Computed values

At the hybrid DFT (HSE06) level, an O vacancy with added F near the interface of monoclinic HfO2(001) on amorphous SiO2 (0.6 Å into the amorphous SiO2 from interface 1) (remark: one site in one model; not checked against measurements) shows a binding energy (positive if bound) relative to interstitial F 4.7 Å into the amorphous SiO2 (Fermi level at the VBM of monoclinic HfO2) of 2.52 eV and a binding energy (positive if bound) relative to interstitial F 4.7 Å into the amorphous SiO2 (Fermi level at mid-gap of monoclinic HfO2) of 2.52 eV.